r2SCAN meta-GGA run on monoclinic CsNi₂B₂ (P2₁/c, #14) finished: volumetric mass density = 4.90 g cm⁻³, energy relative to competing phases = 0 meV per atom, cohesive energy of the solid = 4.67 eV per atom, Fermi-level density of states = 0.19 per eV per atom
r2SCAN meta-GGA run on Ti3Au2C2 (P63mc) finished: B0 = 175 GPa
r2SCAN meta-GGA run on L10 PtZn (P4/mmm), (101) surface finished: work function = 5.02 eV
r2SCAN meta-GGA run on tetragonal ThZrSb (P4/nmm, #129), (1 1 0) surface finished: surface energy γ = 1.41 J m-2
r²SCAN+rVV10 run on monoclinic K₂ZnZrSe₃S (Pm, #6) finished: modulus of rigidity = 22 GPa, E = 57 GPa
r2SCAN meta-GGA run on SiAs2O5 (Cmc21), (310) surface finished: surface energy γ = 0.04 J m-2
HSE06 hybrid DFT run on orthorhombic indium monosulfide (InS) (Pbca, #61) finished: calculated VBM–CBM gap = 2.65 eV; vs expt.: InS (β, orthorhombic, Pnnm): band gap 2.07 eV (indirect)
r²SCAN+rVV10 run on trigonal BaCHF₂ (P3̄, #147) finished: net magnetic moment μ = 0.00 μB/atom
HSE06 hybrid DFT run on trigonal Mg₂GeSeBrCl₃ (P3̄m1, #164) finished: calculated VBM–CBM gap = 2.88 eV
r2SCAN meta-GGA run on trigonal Fe₂Co₉Ru (P3̄m1, #164) finished: B0 = 207 GPa
r²SCAN, harmonic run on tetragonal Hf₂₆Nb₂Mo₄C₁₉N₁₃ (P4/mmm, #123) finished: softest optical mode frequency at the Γ point (r2SCAN, negative for an unstable mode) = 93 1/cm, highest zone-centre mode frequency from r²SCAN, neglecting LO–TO splitting = 739 1/cm, lowest r2SCAN vibrational frequency among modes that double the unit cell (negative for an imaginary mode) = 62 1/cm, frequency of the most unstable phonon mode from r2SCAN (negative, or 0 if all modes are stable) = 0 1/cm, upper limit of the r2SCAN phonon spectrum = 739 1/cm, mean phonon wavenumber at the r²SCAN level = 359 1/cm
r²SCAN+D4 run on AlTiTe3Cl (Pm) finished: formation energy from the elements = -0.94 eV per atom
r2SCAN meta-GGA run on LuCoSi (Pnma), (101) surface (remark: on (101), next to Co, Lu and Si) finished: energy barrier for N₂ dissociation from the molecularly adsorbed state (r²SCAN) = 0.84 eV, r2SCAN transition-state energy for N₂ dissociation = -0.73 eV, r2SCAN dissociative adsorption energy of N₂ (adjacent fragments) = -1.71 eV
r2SCAN meta-GGA run on Sc16CdGe11 (P-4) finished: formation energy from the elements = -0.84 eV per atom
r2SCAN meta-GGA run on cubic MnAs₂ (Pa3̄, #205) finished: volumetric mass density = 6.09 g cm⁻³, energy relative to competing phases = 46 meV per atom, Fermi-level density of states = 0.17 per eV per atom
r2SCAN meta-GGA run on rhombohedral dysprosium borate (DyBO₃) (R3̄c, #167) finished: formation energy from the elements = -3.36 eV per atom